Within mBEEF, a 2D sheet of trigonal GaHgTeI (space group P3m1) (3 monolayers) (remark: doubtful) is found to have an electron affinity of 4.02 eV.

The (010) surface of Al4GaP3As2 (space group Cm) (3.9 Å film) was studied in r2SCAN, where its electron affinity equals 3.60 eV.